Calculated properties

| formula | space group | case | method | result |
|---|---|---|---|---|
| 2H delafossite silver aluminate | - | Al-site Hg, 12.5% Hg doping, +1% biaxial strain in the (0001) plane | PBEsol | lattice constant a 2.911 Å; lattice constant c 12.29 Å; mean distance from the doped site to its 6 nearest neighbours 2.167 Å; change in volume per atom 1.214 % |
| IrRu | P4/mmm, #123 | - | PBEsol | lattice constant a 2.680 Å; lattice constant c 3.802 Å; density 17.83 g/cm³; mean distance to the nearest neighbour 2.680 Å; shortest distance between two atoms 2.680 Å |
| Ta2LiNaO6 | R3, #146 | Na-site Pb, site fraction 1/4 | PBE | lattice constant a 5.477 Å; lattice constant c 13.89 Å; mean distance from the doped site to its 6 nearest neighbours 2.601 Å; change in volume per atom 2.982 % |
| In4CuAu | I422, #97 | - | PBEsol | lattice constant a 6.781 Å; lattice constant c 5.309 Å; density 9.792 g/cm³; mean distance to the nearest neighbour 2.808 Å; shortest distance between two atoms 2.654 Å |